{"compound": "amorphous multicomponent oxide with In, Ga and Zn cations in a mole ratio of 4:2:3", "system": "In atom (bonded to 5 O at 2.09 to 2.24 Å), no defects, quench #5", "method": "r2SCAN meta-GGA", "remark": "such values missed their lab check, which had only other elements; a learned potential made the glass", "quadrupole coupling C_Q of ¹¹⁵In [MHz]": 162, "field-gradient asymmetry η": 0.73}
{"compound": "gaseous CCl2Br2", "system": "name: dibromodichloromethane", "method": "r2SCAN-D4//ωB97X-D3(BJ)", "remark": "not checked against measurements; the ion is at best metastable", "adiabatic ionization energy (the cation is rearranged) [eV]": 9.90}
{"compound": "amorphous ternary oxide containing gallium and zinc in a mole ratio of 1 to 1", "system": "Ga atom (neighbours O at 1.81, 1.84, 1.88 and 1.90 Å; nearest metal Zn at 3.03 Å; 4.19 Å from the defect) at an O vacancy (charge +1; the missing O was bonded to 2 Ga and 1 Zn; nearest metals Ga at 1.6 Å, Ga at 1.8 Å, Zn at 2.5 Å, Ga at 3.0 Å and Zn at 3.3 Å)", "method": "HSE06 on r2SCAN geometries", "remark": "a learned potential made the glass; this form is never the stable one in HSE06", "net s spin on the atom (in its PAW sphere) [electrons]": 0.004, "net p spin on the atom (in its PAW sphere) [electrons]": 0.006, "net d spin on the atom (in its PAW sphere) [electrons]": 0.002}
{"compound": "H2/Si(100)-(2×1) with NH2 and H on opposite ends of each dimer and every NH2 on the same side of the row", "system": "coverage 0.85 × 10¹⁴ cm⁻², molecular state", "method": "r2SCAN+rVV10", "remark": "not checked against measurements", "adsorption energy (negative if bound) [eV]": -0.06}